IrNi3GeSi3 in Pm, Al substituting for Si (next to 2 Ge, 1 Ir and 5 Ni), 1 in 12; PET-MAD-S 1.6 (machine-learned potential); energy of substitution -0.2 eV
GeSi5 in I-4m2, B substituting for Si (site 1 of 3), 1 in 25; GGA-PBEsol; energy of substitution 0.9 eV
Ge2Sb2Te5 in Cm, In substituting for Ge (site 2 of 2), 1 in 8; PET-OMat-S (machine-learned potential); energy of substitution -0.3 eV
ullmannite-type PdSbS, Sn(Sb), 1 out of 8; PET-OMAD-S (machine-learned potential); energy of substitution -0.4 eV
rock-salt ThN in Fm-3m, S substituting for N, 1 in 16; PBEsol+SOC (remark: doubtful: it includes the strain energy of another functional's geometry); energy of substitution 0.2 eV
Hf5VC2N4 in Cm, Ti substituting for Hf (site 3 of 5), 1 in 15; GGA-PBEsol (remark: doubtful); energy of substitution 0.2 eV
ordered In0.5Al1.5O3 in #146, Si(Al) (site 1 of 3), 1 out of 12; GGA-PBEsol; energy of substitution 2.9 eV
ThCoSn in P-62m, Al substituting for Sn, 1 in 9; r²SCAN; energy of substitution 0.0 eV
ordered W0.5Mo0.5SSe in #156, I(Se) (next to 3 Mo), 1 out of 8; PBE+D3(BJ); energy of substitution 1.5 eV
ordered Cd0.125Zn0.875S in #156, Ag(Cd), 1 out of 4; LDA (remark: doubtful: it includes the strain energy of another functional's geometry); energy of substitution 1.6 eV
ordered Sn0.375Si0.125Ge0.5 in #215, Al(Sn), 1 out of 12; LDA; energy of substitution 0.0 eV
YSc5In2N8 (yttrium scandium indium nitride) in #160, Si(N) (site 7 of 8), 1 out of 24; r2SCAN+D3(BJ)-ATM (remark: doubtful: it includes the strain energy of another functional's geometry); energy of substitution 5.9 eV
SiGe7 in Cmm2, Mn substituting for Ge (site 4 of 4), under -1% of biaxial strain in the (110) plane, 1 in 28; GGA-PBE (remark: doubtful: it includes the strain energy of another functional's geometry); energy of substitution 1.6 eV
Li2Mg3As2Se in #123, Bi(Se), 1 out of 4; PBE+D3(BJ) (remark: doubtful: it includes the strain energy of another functional's geometry); energy of substitution 3.5 eV
alpha-PbO2-type TiO2, N(O), 1 out of 16; r²SCAN (remark: doubtful: it includes the strain energy of another functional's geometry); energy of substitution 5.0 eV
MgGePb2N4 in #82, In(Ge), 1 out of 4; PBE+D3 (remark: doubtful: the cell isn't fully relaxed); energy of substitution 0.7 eV
LuAl3O6 (lutetium aluminum oxide) in #146, Hg(Al) (site 1 of 3), 1 out of 12; PBE+D3 (remark: doubtful: it includes the strain energy of another functional's geometry); energy of substitution 8.5 eV
CsRbNiF6 in F-43m, #216, substitutional K impurity at the Rb site, substitution level 1/4; GGA-PBE (remark: doubtful: it includes the strain energy of another functional's geometry); energy of substitution 0.1 eV
ordered LiZnAs0.75P0.25 in #215, Ag(Zn), 1 out of 8; GGA-PBEsol; energy of substitution 0.8 eV
Si2CGe in P3m1, P substituting for C (site 1 of 2), 1 in 8; GGA-PBE; energy of substitution -0.7 eV
Bi2O2S in I4/mmm, Cl substituting for O, 1 in 10; SevenNet-l3i5 (machine-learned potential); energy of substitution 2.2 eV
InAuSb2 (indium gold antimonide) in #156, Ga(Au), 1 out of 9; SevenNet-0 (machine-learned potential); energy of substitution -0.4 eV
ordered Sn0.5GeSi1.5N4 in #5, In(Si) (site 2 of 2), 1 out of 6; PBE+D3 (remark: doubtful: it includes the strain energy of another functional's geometry); energy of substitution 4.4 eV
W3MoSi8 in Pmmm, In substituting for Si (next to 5 Si and 5 W), 1 in 16; r²SCAN (remark: doubtful: it includes the strain energy of another functional's geometry); energy of substitution 2.5 eV
Ga4P3As in R3m, S substituting for P (site 1 of 3), 1 in 12; MACE-MPA-0 (machine-learned potential); energy of substitution -0.1 eV
CaCrF4 (calcium chromium fluoride) in #140, H(F), 1 out of 16; GGA-PBEsol; energy of substitution 4.5 eV
In3GaAl2N6 (indium gallium aluminum nitride) in #1, P(N) (site 2 of 6), 1 out of 12; r²SCAN; energy of substitution 2.6 eV
K2NiF4-type Rb2MgF4 in #139, Na(Mg), 1 out of 5; PET-OMat-S (machine-learned potential); energy of substitution 4.7 eV
ordered BTa0.5Nb0.5O4 in #119, W(Ta), 1 out of 4; GGA-PBE; energy of substitution 3.8 eV
TaMoS2Te2 in #187, Sc(Mo), 1 out of 4; rev-vdW-DF2; energy of substitution -1.4 eV
YScInN3 (yttrium scandium indium nitride) in #156, Ga(In), 1 out of 4; PET-OMat-S+D3(BJ) (machine-learned potential); energy of substitution -0.1 eV
Sc2InN3 (scandium indium nitride) in #139, C(N) (next to 4 In and 2 Sc), 1 out of 15; MACE-MPA-0+D3(BJ) (machine-learned potential); energy of substitution 2.8 eV